## bare (-111) surface of monoclinic HfO2, surface Hf atom (bonded to 6 O, and to N of the adsorbate; 0.8 Å below the adsorbate-free surface's top heavy atom) beside intact adsorbed SiMe3(NMe2), adsorption density 0.76 nm⁻²
PBEsol ΔSCF on r2SCAN+rVV10 geometries results
remark: its lab check passed, but had no case like this; its calibration, in a metal, may not carry over; less sure for a transition metal in a compound
core-level Hf 4f7/2 binding energy (from the vacuum level of the adsorbate-free surface, calibrated to one measured line): 21.13 eV

## SiO2(101) (α-cristobalite, single SiOH: 4.9 nm⁻²), Hf atom (in C6H15HfO3; bonded to 3 O, and to 2 O of the surface) of the adsorbed product of the step O-Hf(OiPr)3* + H2O → O-Hf(OH)(OiPr)2* + iPrOH (earlier: Hf(OiPr)4 monomer binds at O-H and loses OiPr as iPrOH), adsorption density 0.61 nm⁻²
PBEsol ΔSCF on r2SCAN+rVV10 geometries results
remark: its lab check passed, but had no case like this; its calibration, in a metal, may not carry over; the product may have lower forms; less sure for a transition metal in a compound
core-level Hf 4f7/2 binding energy (from the vacuum level of the adsorbate-free surface, calibrated to one measured line): 21.89 eV